Simulation summary

compound, case, method, segregation energy from bulk GaN [eV], segregation energy from bulk AlN [eV], shift of the VBO and CBO (AlN − GaN) [eV]
Sc-on-Al or Sc-on-Ga substitutional defect at the interface of AlN on (0001) GaN, incorporated dose: 0.71x10^14 at/cm2, r²SCAN, -0.21, 0.03, 0.01